Calculated properties

Calculations on In substituting for Mg (next to 7 Mg and 7 Sc) in ScMg2 (I41/amd) (12.5% In) with r2SCAN meta-GGA yield a DOS within ~0.4 eV of EF of 0.848 states/eV per atom.
Calculations on an isolated sheet of r-BN (R3m) (3 layers thick) with DFT-LDA yield a hole effective mass (harmonic mean over directions) of 1.092 mₑ.
Calculations on an isolated sheet of Sn3HfSe6S2 with HSE06@PBE yield a calculated bandgap of 0.94 eV.
Calculations on Ti-site Ta in TiSe2O6 (P2_1/c) (1/4 substitution) with PET-OMat-S (machine-learned potential) yield a ΔE_sub of -0.13 eV.
Calculations on ZnLa2 (I4/mcm) with DFT (PBEsol) yield a volume per atom of 27.0 A^3/atom.
With PET-OMAD-S (machine-learned potential), we obtain for In4AlAs3PSb (P1) a shear modulus (VRH average) of 25.95 GPa, an aggregate Young's modulus Y (VRH) of 67.30 GPa, a maximum zone-centre phonon frequency ω_max of the modelled cell of 383.3 1/cm and an excess enthalpy over a mechanical mixture of I-4 In4AlP4Sb and I-4 In4AlAs4Sb of 0.378 meV per atom.
Calculations on a neutral O monovacancy (next to 1 Ge) in HfGeZrTiO8 (C2) (calculated in a cell of 24 atoms) with r2SCAN meta-GGA yield a largest displacement of a host atom of 0.345 Å.
With r2SCAN meta-GGA, we obtain for an isolated sheet of VS2 (P-3m1) (3 layers thick) a DOS within ~0.2 eV of EF of 0.671 states/eV per atom.
With PET-MAD-S 1.6 (machine-learned potential), we obtain for SnSiGe2 (R3m) a volume per atom of 25.0 A^3/atom.
With revPBE+D3(BJ), we obtain for the (11-20) SnGe3 surface (R3m) (H-capped slab of thickness 8.5 Å) a conduction band minimum below the vacuum level of 3.73 eV.
Calculations on D022 VNi3 (I4/mmm) with SevenNet-0 (machine-learned potential) yield a ΔHf of -0.25 eV per atom.
With DFT (PBEsol), we obtain for a neutral Al vacancy in GaAlN2 (Pmc21) (32-atom cell) a net spin magnetization integrated over the cell of 3 μB and a largest local magnetic moment (spin contribution) of 0.445 μB.
Calculations on the (11-20) HgCdTe2 surface (P3m1) (6.9 Å thin film) with PET-OMat-S (machine-learned potential) yield a γ_surf of 0.13 J/m2.
Calculations on Se-site P (next to 1 Sn and 2 Ti) in SnTiSe4 (P2/m) (1/16 substitution) with DFT-LDA yield a DOS within ~0.4 eV of EF of 0.341 states/eV per atom.
Calculations on a neutral native O interstitial in eskolaite (Cr2O3) (calculated in a cell of 40 atoms) with DFT (PBEsol) yield a largest displacement of a host atom of 0.721 Å.
Calculations on an isolated sheet of PtSnSe4 (C2/c) (layer count 1) with PBE+D3(BJ) yield a conduction band minimum below the vacuum level of 4.47 eV.